{"formula": "HfZrSe₃Te", "sg": "P3m1", "case": "-1.5% strain applied along the [11̄00] axis", "xc": "MVS", "electronic density of states near the Fermi level (within about 0.2 eV) [states/eV per atom]": 0.108}
{"formula": "WPd₂", "sg": "Immm", "case": "(001) in-plane biaxial strain of +1%", "xc": "r2SCAN", "electronic density of states near the Fermi level (within about 0.2 eV) [states/eV per atom]": 0.542, "⟨vF⟩ [10⁵ m/s]": 5.291, "E_strain [meV/atom]": 4.636, "direction-averaged in-plane stress σip (positive for tension) [GPa]": 4.889}